Simulation summary

Q: What does DFT (r2SCAN) give for an ordered alloy with Si on 1 of 16 Ge sites in Ge (space group Fd-3m) (neutral Ge15Si cell of symmetry R3m, in tension along [111], other stresses relaxed)?
A: The true tensile stress (at 15% tensile strain) is 14.6 GPa, the true tensile stress (at 17.5% tensile strain) is 15.0 GPa and the true tensile stress (at 20% tensile strain) is 14.7 GPa.

Q: What does RPBE on r2SCAN geometries give for Bi on Cu's site in Cu (space group Fm-3m) (remark: not checked against measurements)?
A: The solution energy (against bulk Bi) is 1.72 eV.

Q: What does r2SCAN on HSE06 geometries give for a complex of a substitutional La impurity at the Hf site and a substitutional La impurity at the Hf site (La_Hf–La_Hf) in monoclinic HfO2 (charge -1, spin 1/2, about C1 symmetry, nucleus: O with 3 Hf at 2.06 to 2.13 Å, 2.51 Å from the atom with the most spin) (remark: this charge is never the stable one)?
A: The net spin on the atom (in its Voronoi cell) is 0.095 electrons.

Task: estimate the PBE0-D3(BJ)/SMD//B3LYP-D4 result for HF2⁻-induced Si–Si cleavage of Si(SiH3)(OH)2-SiH3 in water (cluster model for Si) (2 further explicit waters, etchant at 1 mol/L, associative path) (remark: this method missed its lab check).
Answer: Gibbs energy barrier at 25 °C (largest rise from the reactants or any minimum reached first) 57.3 kJ/mol and log10 of the Eyring rate per bond in s⁻¹ (25 °C, 1 mol/L of etchant) 2.7

Q: What does TASK on r2SCAN geometries give for GaAlAs2:Se (P-4m2, 6.25% of As sites, [Se] = 1.4×10²¹ cm⁻³) (ordered alloy, periodic array of neutral dopants, at the undoped r2SCAN lattice, no spin-orbit coupling) (remark: not checked against measurements)?
A: The calculated band gap of the undoped host is 1.993 eV.

Task: estimate the finite-field PBEsol result for those unreacted O-H bonds that were held in place (4 per cell) around the step Zn-O-H* + Hf(NMe2)4 → Zn-O-Hf(NMe2)3* + HNMe2 (earlier: ZnMe2 binds at O-H and loses Me as CH4, then H2O replaces the grafted group's Me with OH, releasing CH4) on OH-terminated α-cristobalite SiO2(101) with 4.9 single Si-OH groups per nm² (1.6 nm² cell) (remark: not checked against measurements; the product may have lower forms; each bond is taken as a local mode).
Answer: summed infrared intensity of their stretches (after the step, field normal to the surface) 12 km/mol

Q: What does DFT (r2SCAN) give for an In atom (bonded to 6 O; 3.55 Å from the defect) at an O vacancy holding one H (charge -1; as H on metal; the missing O was bonded to 1 In and 2 Ga; nearest metals Ga at 1.8 Å, Ga at 2.0 Å, In at 2.5 Å, Zn at 3.3 Å and Ga at 3.4 Å) in amorphous multicomponent oxide with In, Ga and Zn cations in a mole ratio of 1:4:1 (remark: such values missed their lab check, which had only other elements; a learned potential made the glass; it may ionize in a larger cell; metals trap two of the electrons, and in HSE06 such forms are almost never as stable as charge +1)?
A: The quadrupole coupling C_Q of ¹¹⁵In is 135 MHz and the field-gradient asymmetry η is 0.32.

Task: estimate the optB88-vdW on rev-vdW-DF2 geometries result for an ordered monolayer of the thiol C11H22S (R-SH → RS* + ½ H2, R = undec-10-enyl) on clean (110) facet of RuAl (3.99 molecules per nm², 1 per cell) (remark: not checked against measurements; r2SCAN+rVV10's magnetism here may be an artefact; noisy by about 0.05 eV).
Answer: work function of the uncoated surface 4.92 eV

Q: What does DFT (r2SCAN) give for Nb diffusion along the Σ7 (21-30)[0001] symmetric tilt grain boundary in hcp Ru (remark: this method missed its lab check)?
A: The activation energy including any defect formation (along [4-510]) is 4.19 eV.

Task: estimate the LAK on r2SCAN geometries result for ZnSe:P (F-43m, [P] = 1.4×10²¹ cm⁻³, 6.25% of the Se sublattice) (periodic array of neutral dopants, at the undoped r2SCAN lattice, no spin-orbit coupling) (remark: not checked against measurements).
Answer: shift of the valence band edge on doping (aligned at the host's cores) 0.206 eV, spectral weight kept by the valence band edge 89 %, share of the valence band edge on P 12 %, shift of the conduction band edge on doping (aligned at the host's cores) 0.153 eV, spectral weight kept by the conduction band edge 99 % and share of the conduction band edge on P 2.9 %

Q: What does G0W0@ωB97X-D3(BJ)//ωB97X-D3(BJ) give for gaseous GeMeI (name: iodo(methyl)germanium) (remark: not checked against measurements)?
A: The binding energy of occupied level 6 (counted from the highest, with levels of like energy grouped) is 21.0 eV and the binding energy of occupied level 7 (counted from the highest, with levels of like energy grouped) is 22.6 eV.

Task: estimate the binary-encounter-Bethe (BEB) theory on Hartree-Fock orbitals with an ωB97M-V threshold result for gaseous Zr(vinyl)(OMe)3 (name: trimethoxo(vinyl)zirconium) (remark: not checked against measurements).
Answer: total electron-impact ionization cross section at 10 eV 0.211 Å² and total electron-impact ionization cross section at 12 eV 0.901 Å²

Q: What does rev-vdW-DF2//r2SCAN+rVV10 give for the ligand transfer F* + Al(CH3)2(OCH3) → OCH3* + AlF(CH3)2, which hands OCH3 to a top Li atom (originally bonded to 5 F) on LiF(100) (1.18 nm² cell) (remark: not checked against measurements)?
A: The adsorption energy before reaction (negative if bound) is -1.27 eV, the reaction energy (from the separated reactants to the separated products) is 0.44 eV, the reaction energy (from the separated reactants to the adsorbed products, before desorption) is -0.69 eV and the desorption energy of the gaseous product is 1.13 eV.

Q: What does r2SCAN+rVV10 give for the reaction S(g) → S(surface) on rearranged form of bare C54-TiSi2(001), after adsorbing 5.1 S per nm² (1.57 nm² cell) (remark: not checked against measurements; a rebuilt layer, which a real surface needn't reach)?
A: The mean reaction energy (from zero up to this coverage) is -5.24 eV.

Q: What does r2SCAN+rVV10 give for (001)-oriented polar orthorhombic Hf0.5Zr0.5O2 (space group Pca2_1) between short-circuited titanium-terminated TiN(111) electrodes (8 cation planes thick, ordered alloy, rock-salt TiN strained to fit the film, abrupt single-domain model, polarization counted from cubic fluorite, with Nb in place of all the outermost cations and 1/2 O added for each outermost cation at its top interface, polarized toward the top interface, at the interface that the polarization points away from) (remark: not checked against measurements)?
A: The areal density of contacts from the film's O to the electrode's Ti is 22.7 per nm², the shortest length of contacts from the film's O to the electrode's Ti is 2.08 Å, the mean length of contacts from the film's O to the electrode's Ti is 2.15 Å, the areal density of contacts from the film's Zr to the electrode's Ti is 12.6 per nm², the shortest length of contacts from the film's Zr to the electrode's Ti is 2.92 Å and the mean length of contacts from the film's Zr to the electrode's Ti is 3.42 Å.

Q: What does harmonic transition-state theory on RPBE//rev-vdW-DF2 give for the reaction Ni(EtCp)* + O* → Ni(cyclo[C(CHCH3)CHCHCHCH])* + OH* on Ni(111) (remark: an adsorbate's ring lies on the surface, and has nearly left its metal; the barrier may be too low, as DFT didn't follow the whole path)?
A: The log10 of the backward rate constant in s⁻¹ (300 °C, per site at unit coverages) is 13.1.

Task: estimate the rev-vdW-DF2 result for an ordered monolayer of the carboxylic acid C9H18O2 (R-COOH → RCOO* + ½ H2, R = octyl) on bare Rh(111) (4.02 molecules per nm², 1 per cell) (remark: this kind of calculation missed its lab check; such tilts were far too large).
Answer: tilt of the tails from the surface normal 46 degrees

Task: estimate the HSE06 on r2SCAN geometries result for an O atom (neighbours Zn at 1.93 Å (which has 5 O), In at 2.09 Å (5 O), In at 2.12 Å (4 O), Zn at 2.36 Å (4 O); 4.39 Å from the defect) at an O vacancy holding one H (charge 0; as H on metal; the missing O was bonded to 3 In; nearest metals In at 2.0 Å, In at 2.2 Å, In at 2.3 Å, Zn at 3.1 Å and In at 3.1 Å) in amorphous InGaZnO4 (remark: a learned potential made the glass; the structure isn't a minimum in HSE06; it may ionize in a larger cell; this form is never the stable one in HSE06).
Answer: net s spin on the atom (in its PAW sphere) 0.007 electrons and net p spin on the atom (in its PAW sphere) 0.052 electrons

Q: What does optB86b-vdW on r2SCAN geometries give for vacancy-mediated migration of Sc in hafnium carbide HfC (space group Fm-3m) (on Hf's site, paired with a vacancy of Hf) (remark: the same calculation in r2SCAN missed its lab check; a lower path may be missing)?
A: The activation energy of diffusion at a fixed vacancy concentration is 4.96 eV.

Task: estimate the DD-RSH-CAM result for the Au interstitial (Au_i) in zinc-blende BP (space group F-43m).
Answer: distance from the Au atom to its nearest neighbour, B (charge +1) 2.01 Å, distance from the Au atom to its nearest neighbour, B (charge 0) 2.02 Å and distance from the Au atom to its nearest neighbour, B (charge -1) 1.96 Å

Task: estimate the transition-state theory with Eckart tunneling on ωB97M-V//ωB97X-D3(BJ) result for the bimolecular gas-phase exchange GeH(CH3)3 + Al(CH3)3 → Ge(CH3)4 + AlH(CH3)2 (remark: not checked against measurements).
Answer: log10 of the rate constant in cm³ molecule⁻¹ s⁻¹ (100 °C, high-pressure limit) -29.6, log10 of the rate constant in cm³ molecule⁻¹ s⁻¹ (200 °C, high-pressure limit) -26.6, log10 of the rate constant in cm³ molecule⁻¹ s⁻¹ (300 °C, high-pressure limit) -24.5 and log10 of the rate constant in cm³ molecule⁻¹ s⁻¹ (400 °C, high-pressure limit) -23.1

Task: estimate the DFT (r2SCAN) result for an As dangling bond (backed by one Al, one Ga and one In) with added Br near the interface of Al2O3 on As-terminated In0.5Ga0.5As(001) (0.8 Å into the In0.5Ga0.5As from interface 2, the lower As-terminated (001) face of In0.5Ga0.5As against Al2O3) (remark: one site in one model; the defect moves or rebonds away from this site; the site was built around H, so may be tight; a lower structure may be missing; the passivant doesn't stay bonded at the defect; includes a wider rearrangement of the stack; not checked against measurements).
Answer: binding energy (positive if bound) relative to a free Br atom (Fermi level at the VBM of In0.5Ga0.5As) 1.89 eV and binding energy (positive if bound) relative to a free Br atom (Fermi level at mid-gap of In0.5Ga0.5As) 2.18 eV

Q: What does r2SCAN ΔSCF give for a Ga atom (neighbours O at 1.82, 1.83 and 1.94 Å; H at 1.60 Å; nearest metal Zn at 2.79 Å; 1.6 Å from the defect) at an O vacancy holding two H (charge 0; as two H on metals; the missing O was bonded to 2 Ga and 2 Zn; nearest metals Ga at 2.2 Å, Ga at 2.4 Å, Zn at 2.5 Å, Zn at 2.6 Å and Ga at 3.6 Å) in amorphous GaZnO_x (Ga/Zn = 2/1) (remark: not checked against measurements; a learned potential made the glass)?
A: The core-level Ga 2p binding-energy shift (relative to its element's mean in the defect-free film) is -0.01 eV.

Q: What does rev-vdW-DF2//r2SCAN+rVV10 give for the reaction Si-H* + Sn(iPr)(NMe2)3 → Si-Sn(iPr)(NMe2)2* + HNMe2 (ligand exchange on a hydrogen-ended surface) on Si(100)-2×1 slab with the dangling bond of every dimer atom saturated by one H (1.18 nm² cell) (remark: not checked against measurements)?
A: The adsorption energy before reaction (negative if bound) is -0.69 eV, the reaction energy (from the separated reactants to the separated products) is -0.91 eV, the reaction energy (from the separated reactants to the separated products, at the best site found) is -1.15 eV and the reaction energy (from the separated reactants to the adsorbed products, before desorption) is -0.64 eV.

Q: What does TASK give for substitutional N on the O site near the interface of Al2O3 on GaN(0001) (1.1 Å into the amorphous Al2O3 from interface 1, the Ga face, (0001), of GaN against Al2O3, at a site bonded to 2 Al + 1 Ga) (remark: one site in one model; shallow levels aren't counted)?
A: The stable charge with the Fermi level at the VBM of GaN is 0.00 e and the stable charge with the Fermi level at the CBM of GaN is -1 e.

Task: estimate the PBEsol on r2SCAN+rVV10 geometries result for a shorted capacitor of tetragonal (P4mm) BaTiO3 (001) between Ru(0001) electrodes (11 cation planes thick, ending in TiO2, hcp Ru strained to fit the film, abrupt single-domain model) (remark: not checked against measurements; carriers spilled into the film in r2SCAN+rVV10, so barriers and fields reflect a pinned band edge, not the interface).
Answer: out-of-plane electric field in the film (negative if it opposes the polarization) -1.3 MV/cm

Q: What does hybrid DFT (HSE06) give for H_i at the SiO2/Al0.25Ga0.75N interface for both polarities of Al0.25Ga0.75N (3.4 Å into the Al0.25Ga0.75N from interface 1, the metal face, (0001), of Al0.25Ga0.75N against SiO2, bonded to 1 N at charge +1, bonded to 2 Al + 1 Ga at charge -1) (remark: one site in one model; a metastable level; the H stays a proton, with its electrons on the stack's own atoms; its depth differs with its charge; this method missed its lab check; includes rebonding)?
A: The vertical level above valence band of Al0.25Ga0.75N (charge 0 to +1) is 1.94 eV, the relaxation energy after the vertical transition (charge 0 to +1) is 1.57 eV and the mass-weighted displacement ΔQ between the charge states (+1/0) is 11.0 amu^½ Å.

Task: estimate the DD-r2SCAN + one-dimensional multiphonon theory with HSE06 coupling result for an As-site vacancy (V_As) in zinc-blende AlAs (space group F-43m) (net spin 1 μB at charge 0 and 0 μB at charge -1) (remark: one charge is never the lowest (negative U); other routes probably dominate; such values missed their lab check badly, and real capture can be far faster).
Answer: direct multiphonon capture cross-section at 300 K (electron capture at charge 0) 4.1e-20 cm²

Q: What does HSE06 on r2SCAN geometries give for an O atom (bonded to 2 Ga and 2 Zn; to 2 Ga and 1 Zn without the defect; 2.58 Å from the defect) at interstitial H (charge -1; as H on metal; nearest metals Zn at 1.6 Å, Zn at 2.2 Å, Zn at 2.4 Å, Zn at 2.8 Å and Ga at 2.8 Å) in amorphous GaZnO_x (Ga/Zn = 1/1) (remark: such values missed their lab check; a learned potential made the glass; usually not the lowest form at this charge; includes a lasting rearrangement of the glass)?
A: The quadrupole coupling C_Q of ¹⁷O is -4.81 MHz.

Task: estimate the PBEsol ΔSCF on r2SCAN+rVV10 geometries result for a C atom (bonded to 3 H and Ga, and to Co of the surface) of intact adsorbed GaMe3 on pristine Co(0001) (coverage 1.19 per nm²) (remark: its lab check passed, but had no case like this; at best metastable, as a reacted form is lower).
Answer: core-level C 1s binding energy (from the Fermi level, calibrated to one measured line) 283.12 eV

Task: estimate the r2SCAN on r2SCAN+rVV10 geometries result for a surface Mo atom (bonded to H and 10 Mo, and to C of the adsorbate; level with the adsorbate-free surface's top heavy atom) beside intact adsorbed HCHO on pristine Mo(110) (coverage 0.89 per nm²).
Answer: Bader charge of Mo (ground state) 0.14 e and Bader charge of Mo (with the core hole, counting its charge) -0.30 e

Task: estimate the HISS result for a C-site vacancy (V_C) in 3C-SiC (net spin 0 μB at charge +2 and 1 μB at charge +1) (remark: such values missed their lab check).
Answer: relaxation energy (charge +2, from the geometry of charge +1) 0.70 eV, Huang Rhys factor (charge +2, from the geometry of charge +1) 15, effective phonon energy (charge +2, along the +2/+1 configuration coordinate) 43 meV, relaxation energy (charge +1, from the geometry of charge +2) 0.53 eV, Huang Rhys factor (charge +1, from the geometry of charge +2) 12 and effective phonon energy (charge +1, along the +2/+1 configuration coordinate) 40 meV